Q: What does PBEsol give for W2MoSi6 [C222] ((001) biaxial strain, ε = +2%)?
A: The longest distance from W to its first shell of neighbours is 2.718 Å and the strain normal to the (001) plane is -1.226 %.